{"compound": "PbSi3O8", "space_group": "P2/m", "method": "HSE06 hybrid DFT", "calculated direct gap Eg,dir [eV]": 2.921}
{"compound": "CuSi2", "space_group": "P4/mmm", "method": "r2SCAN meta-GGA", "volumetric mass density [g/cc]": 4.756, "average nearest-neighbor distance [Å]": 2.550, "cell length a [Å]": 2.550, "lattice constant c [Å]": 6.426, "Cu-site bond length averaged over the 8 nearest neighbours [Å]": 2.592}